Computed values

Formula, Space group, Case, Method, Remark, Highest zone-center phonon frequency [cm⁻¹]
SnCu3, P6_3/mmc, biaxially strained by -1% in the (0001) plane, r2SCAN, without LO-TO splitting, 223
Bi2In2PdAg, F222, -, r2SCAN, without LO-TO splitting, 145
ordered Sn0.25Ge0.75O, P1, "ε_biax = +2.25% in the (001) plane, all other strains zero", rVV10, without LO-TO splitting, 525
ZnMg6O7, R-3m, -, PBEsol, without LO-TO splitting, 682
FrKBr2, R-3m, -, r2SCAN, without LO-TO splitting, 115
Mo5Ta, P2/m, uniaxial strain ∥ [100]: +2%, CHGNet 0.3.0 (machine-learned potential), without LO-TO splitting, 156
Zn2HgSeTe2, Imm2, uniaxial strain ∥ [010]: +1%, Stillinger-Weber (force field), without LO-TO splitting, 300
CsCl-type LiPd, Pm-3m, +2% biaxial strain in the (111) plane, PET-MAD-S 1.6 (machine-learned potential), without LO-TO splitting, 394
TiNH, F-43m, -, PBEsol, without LO-TO splitting, 1098
Sn3GaSr, I4mm, -, PET-OMAD-S (machine-learned potential), doubtful: this method may have relaxed the cell to another structure than the given one; without LO-TO splitting, 182
MgSeO4, Pmn2_1, -, PET-OMAD-S (machine-learned potential), without LO-TO splitting, 924
ordered MgS0.2Se0.8, Immm, -, PBEsol, without LO-TO splitting, 311
KICl2, P63/mmc, -, PBEsol, without LO-TO splitting, 285
Al3V2, C2/m, uniaxial strain ∥ [001]: +2%, PET-OMAD-S (machine-learned potential), without LO-TO splitting, 354
AgCuY, Cmcm, -, PET-OMat-S (machine-learned potential), without LO-TO splitting, 166
ZrHf5O3, P31m, -, PBEsol, without LO-TO splitting, 419
MoGeSi, F222, -, SevenNet-l3i5 (machine-learned potential), without LO-TO splitting, 324
RbCuSe, P63/mmc, -, PET-OMat-S (machine-learned potential), without LO-TO splitting, 166
Y2NiSi, Amm2, on the lattice of Y2IrSi, PBEsol, without LO-TO splitting, 303
ordered Cd0.8Zn0.2S0.2Te0.8, R3m, biaxially strained by -0.5% in the (11-20) plane, r2SCAN, without LO-TO splitting, 272
AgMgAs, P4/nmm, keeping the MgAgSb lattice, PET-MAD-S 1.6 (machine-learned potential), without LO-TO splitting, 206
MoW2Ru9, P-3m1, -, r2SCAN, without LO-TO splitting, 235
Al4NP2Sb, P-4m2, -, HSE06, without LO-TO splitting, 504
SrCu3O4, Cmmm, -, PBEsol, doubtful; without LO-TO splitting, 551